First-principles data

Si0.5Ge0.5(100)-(2×1), with one Cl on each dimer atom, reaction Cl* + AsH3 → AsH2* + HCl, 1.22 nm² cell, gas at 10 Pa / transition-state theory on optB88-vdW//r2SCAN+rVV10 (remark: r2SCAN+rVV10 missed its lab check on sticking probabilities; one random arrangement of the alloy) / log10 of the net rate per site in s⁻¹, ignoring competing reactions (150 °C) -9.4 / log10 of the net rate per site in s⁻¹, ignoring competing reactions (250 °C) -7.4 / log10 of the net rate per site in s⁻¹, ignoring competing reactions (350 °C) -6.0 / log10 of the net rate per site in s⁻¹, ignoring competing reactions (450 °C) -4.9
clean (111) facet of Cu, reaction [C2H5S]* + HfCp(NMe2)3 → NMe2* + [C2H5S]Hf(C5H5)(NMe2)2 (HfCp(NMe2)3 = (cyclopentadienyl)tris(dimethylamido)hafnium) at a full inhibitor layer of ethanethiol (bound by EtSH → C2H5S* + ½ H2; 6.1 per nm²), 1.48 nm² cell, gas at 10 Pa / transition-state theory on optB88-vdW//r2SCAN+rVV10 (remark: not checked against measurements; a higher saddle may lie on the way; a surface atom is drawn up, over an unknown barrier; an inhibitor lifts off the surface, over an unknown barrier; an unconfirmed saddle; the separated products may be too high; with estimated vibrations) / log10 of the net rate per site in s⁻¹, ignoring competing reactions (150 °C) -24.5 / log10 of the net rate per site in s⁻¹, ignoring competing reactions (250 °C) -20.8 / log10 of the net rate per site in s⁻¹, ignoring competing reactions (350 °C) -18.4
bare TiN(100) surface, reaction [C5H4N]* + Hf(NMe2)4 → NMe2* + [C5H4N]Hf(NMe2)3* (Hf(NMe2)4 = tetrakis(dimethylamido)hafnium) at a full inhibitor layer of pyridine (bound by pyridine → C5H4N* + ½ H2; 4.5 per nm²), less one molecule per cell,, 1.78 nm² cell, gas at 10 Pa / transition-state theory on optB88-vdW//r2SCAN+rVV10 (remark: not checked against measurements; from a constrained structure, not a true saddle; its electronic state is in doubt; the final products' energy is unknown; with estimated vibrations) / log10 of the net rate per site in s⁻¹, ignoring competing reactions (150 °C) -37.2 / log10 of the net rate per site in s⁻¹, ignoring competing reactions (250 °C) -31.6 / log10 of the net rate per site in s⁻¹, ignoring competing reactions (350 °C) -27.7
bare amorphous Al2O3, reaction HfCl4 → HfCl3* + Cl*, 1.11 nm² cell, gas at 10 Pa / transition-state theory on optB88-vdW//r2SCAN+rVV10 (remark: r2SCAN+rVV10 missed its lab check on sticking probabilities; one patch of a glass that a learned potential made; the product can fall back, so it assumes a further step that takes 1 s) / log10 of the net rate per site in s⁻¹, ignoring competing reactions (150 °C) 2.1 / log10 of the net rate per site in s⁻¹, ignoring competing reactions (250 °C) 1.7 / log10 of the net rate per site in s⁻¹, ignoring competing reactions (350 °C) 1.5 / log10 of the net rate per site in s⁻¹, ignoring competing reactions (450 °C) 1.3
amorphous HfO2 with 6.7 OH per nm², reaction O-[C3H9Si]* + HfCp(NMe2)3 → O-Hf(C5H5)(NMe2)2* + [C3H9Si]NMe2 (HfCp(NMe2)3 = (cyclopentadienyl)tris(dimethylamido)hafnium) at a full inhibitor layer of (dimethylamino)trimethylsilane (bound by SiMe3(NMe2) + H* → SiC3H9* + C2H7N; 2.5 per nm²), 1.19 nm² cell, gas at 10 Pa / transition-state theory on r2SCAN+rVV10 (remark: not checked against measurements; a higher saddle may lie on the way; from a constrained structure, not a true saddle; one patch of a glass that a learned potential made; other bonds change too; the separated products may be too high; the true top may be higher; with estimated vibrations) / log10 of the net rate per site in s⁻¹, ignoring competing reactions (150 °C) -28.4 / log10 of the net rate per site in s⁻¹, ignoring competing reactions (250 °C) -24.3 / log10 of the net rate per site in s⁻¹, ignoring competing reactions (350 °C) -21.6
a-Si₃N₄ slab terminated by NH₂ (4.3 nm⁻²) and NH (4.3 nm⁻²), reaction N-H* + HfCl4 → N-HfCl3* + HCl at a full inhibitor layer of methanesulfonic acid (bound by MeSO3H + NH2* → CH3SO3* + NH3; 3.4 per nm²), 1.16 nm² cell, gas at 10 Pa / transition-state theory on rev-vdW-DF2//r2SCAN+rVV10 (remark: not checked against measurements; its edge-sharing tetrahedra may be unusually reactive; one patch of a glass that a learned potential made; the slab has a lower form; with estimated vibrations) / log10 of the net rate per site in s⁻¹, ignoring competing reactions (150 °C) -15.0 / log10 of the net rate per site in s⁻¹, ignoring competing reactions (250 °C) -12.1 / log10 of the net rate per site in s⁻¹, ignoring competing reactions (350 °C) -10.2
non-crystalline SiO₂ with 4.1 surface OH groups per square nanometer, reaction O-H* + Hf(MeCp)2Me(OMe) → O-Hf(MeCp)2(OMe)* + CH4 (Hf(MeCp)2Me(OMe) = methoxo(methyl)bis(methylcyclopentadienyl)hafnium) at a full inhibitor layer of acetic acid (bound by AcOH + OH* → C2H3O2* + H2O; 3.4 per nm²), 1.45 nm² cell, gas at 10 Pa / transition-state theory on ωB97M-V//r2SCAN+rVV10 (remark: not checked against measurements; a spectator ligand has slipped on or left its metal; one patch of a glass that a learned potential made; the slab has a lower form; with estimated vibrations) / log10 of the net rate per site in s⁻¹, ignoring competing reactions (150 °C) -13.7 / log10 of the net rate per site in s⁻¹, ignoring competing reactions (250 °C) -11.7 / log10 of the net rate per site in s⁻¹, ignoring competing reactions (350 °C) -10.4
clean (110) facet of Mo, reaction MoO2Cl2 → MoO2Cl* + Cl* at a full inhibitor layer of hexafluoroacetylacetone (enol) (bound by Hhfac → C5HO2F6* + ½ H2; 2.6 per nm²), less one molecule per cell,, 1.54 nm² cell, gas at 10 Pa / transition-state theory on optB88-vdW//r2SCAN+rVV10 (remark: not checked against measurements; the product can fall back, so it assumes a further step that takes 1 s; with estimated vibrations) / log10 of the net rate per site in s⁻¹, ignoring competing reactions (250 °C) 0.5 / log10 of the net rate per site in s⁻¹, ignoring competing reactions (400 °C) 0.4 / log10 of the net rate per site in s⁻¹, ignoring competing reactions (550 °C) 0.3
clean (0001) facet of Ru, reaction [C2H4S2]H* + Ru(EtCp)2 → [C2H4S2]Ru(EtCp)* + EtCpH (Ru(EtCp)2 = bis(ethylcyclopentadienyl)ruthenium) at a full inhibitor layer of 1,2-ethanedithiol (bound by ethanedithiol → C2H5S2* + ½ H2; 3.2 per nm²), 1.57 nm² cell, gas at 10 Pa / transition-state theory on optB88-vdW//r2SCAN+rVV10 (remark: not checked against measurements; other bonds change too; with estimated vibrations) / log10 of the net rate per site in s⁻¹, ignoring competing reactions (150 °C) -9.8 / log10 of the net rate per site in s⁻¹, ignoring competing reactions (250 °C) -8.2 / log10 of the net rate per site in s⁻¹, ignoring competing reactions (350 °C) -7.1
amorphous TiO₂ (4.1 OH/nm²) after the reaction O-H* + Ru(PhEt)(Et-chd) → O-Ru(PhEt)(Et-chd·H)*, reaction Ru(PhEt)(Et-chd·H)* + H2 → RuH(PhEt)* + Et-chd·H2, 1.46 nm² cell, gas at 10 Pa / transition-state theory on rev-vdW-DF2//r2SCAN+rVV10 (remark: not checked against measurements; a higher saddle may lie on the way; a lower path may exist; one patch of a glass that a learned potential made; the precursor's own reaction is doubtful; the saddle may be that of another motion; with estimated vibrations) / log10 of the net rate per site in s⁻¹, ignoring competing reactions (150 °C) -12.1 / log10 of the net rate per site in s⁻¹, ignoring competing reactions (250 °C) -9.1 / log10 of the net rate per site in s⁻¹, ignoring competing reactions (350 °C) -7.0 / log10 of the net rate per site in s⁻¹, ignoring competing reactions (450 °C) -5.4
non-crystalline Ta₂O₅ with 4.7 surface OH groups per square nanometer, reaction O-H* + Ru(EtCp)2 → O-Ru(EtCp)* + EtCpH (Ru(EtCp)2 = bis(ethylcyclopentadienyl)ruthenium) at a full inhibitor layer of butanethiol (bound by BuSH + OH* → C4H9S* + H2O; 3.1 per nm²), less one molecule per cell,, 1.27 nm² cell, gas at 10 Pa / transition-state theory on rev-vdW-DF2//r2SCAN+rVV10 (remark: not checked against measurements; no saddle was found; one patch of a glass that a learned potential made; the products lie above the transition state; the slab has a lower form; with estimated vibrations) / log10 of the net rate per site in s⁻¹, ignoring competing reactions (150 °C) -8.2 / log10 of the net rate per site in s⁻¹, ignoring competing reactions (250 °C) -5.7 / log10 of the net rate per site in s⁻¹, ignoring competing reactions (350 °C) -4.1
clean (110) facet of W, reaction Ru(EtCp)2 → Ru(EtCp)* + EtCp* (Ru(EtCp)2 = bis(ethylcyclopentadienyl)ruthenium) at a full inhibitor layer of 3-hexyne (bound by hexyne → C6H9* + ½ H2; 3.4 per nm²), 1.48 nm² cell, gas at 10 Pa / transition-state theory on optB88-vdW//r2SCAN+rVV10 (remark: not checked against measurements; from a constrained structure, not a true saddle; its electronic state is in doubt; the final products' energy is unknown; with estimated vibrations) / log10 of the net rate per site in s⁻¹, ignoring competing reactions (150 °C) -95.9 / log10 of the net rate per site in s⁻¹, ignoring competing reactions (250 °C) -77.9 / log10 of the net rate per site in s⁻¹, ignoring competing reactions (350 °C) -65.7
amorphous WO3 with 4.1 OH per nm² (a model of tungsten's native oxide), reaction [C5H13O2Si]* + Ru(tmm)(CO)3 → [C5H13O2Si]Ru(tmm)(CO)2* + CO (Ru(tmm)(CO)3 = tricarbonyl(trimethylenemethane)ruthenium) at a full inhibitor layer of trimethoxy(propyl)silane (bound by Si(nPr)(OMe)3 + H* → SiC5H13O2* + CH4O; 2.0 per nm²), less one molecule per cell,, 1.46 nm² cell, gas at 10 Pa / transition-state theory on r2SCAN+rVV10 (remark: not checked against measurements; an unconfirmed saddle; one patch of a glass that a learned potential made; with estimated vibrations) / log10 of the net rate per site in s⁻¹, ignoring competing reactions (150 °C) -16.1 / log10 of the net rate per site in s⁻¹, ignoring competing reactions (250 °C) -13.2 / log10 of the net rate per site in s⁻¹, ignoring competing reactions (350 °C) -11.2
wurtzite CoO(0001) with 5.7 bridging OH per nm² (a model of cobalt's native oxide), reaction [C5H7O2]* + HfCl4 → Cl* + [C5H7O2]HfCl3* at a full inhibitor layer of acetylacetone (enol) (bound by Hacac + OH* → C5H7O2* + H2O; 2.8 per nm²), 1.40 nm² cell, gas at 10 Pa / transition-state theory on r2SCAN+rVV10 (remark: not checked against measurements; from a constrained structure, not a true saddle; other bonds change too; with estimated vibrations) / log10 of the net rate per site in s⁻¹, ignoring competing reactions (150 °C) 4.1 / log10 of the net rate per site in s⁻¹, ignoring competing reactions (250 °C) 4.0 / log10 of the net rate per site in s⁻¹, ignoring competing reactions (350 °C) 3.9
OH-covered Cu₂O(100) (5.6 bridging OH per nm²), a model for native Cu oxide, reaction SiMe2(NMe2)2 → SiMe2(NMe2)* + NMe2* (with further changes of bonds; SiMe2(NMe2)2 = bis(dimethylamino)dimethylsilane), 1.43 nm² cell, gas at 10 Pa / transition-state theory on r2SCAN+rVV10 (remark: this method missed its lab check on sticking probabilities; other bonds change too; the saddle covers only part of the step; with estimated vibrations) / log10 of the net rate per site in s⁻¹, ignoring competing reactions (150 °C) -9.2 / log10 of the net rate per site in s⁻¹, ignoring competing reactions (250 °C) -8.0 / log10 of the net rate per site in s⁻¹, ignoring competing reactions (350 °C) -7.2 / log10 of the net rate per site in s⁻¹, ignoring competing reactions (450 °C) -6.6
clean (111) facet of Pt, reaction Hf(NMe2)4 → C8H23HfN4* + H* (by C-H scission; Hf(NMe2)4 = tetrakis(dimethylamido)hafnium) at a full inhibitor layer of aniline (bound by aniline → aniline*; 1.8 per nm²), less one molecule per cell,, 1.67 nm² cell, gas at 10 Pa / transition-state theory on optB88-vdW//r2SCAN+rVV10 (remark: not checked against measurements; assumes that the H is carried off; with estimated vibrations) / log10 of the net rate per site in s⁻¹, ignoring competing reactions (150 °C) 2.0 / log10 of the net rate per site in s⁻¹, ignoring competing reactions (250 °C) 3.8 / log10 of the net rate per site in s⁻¹, ignoring competing reactions (350 °C) 3.8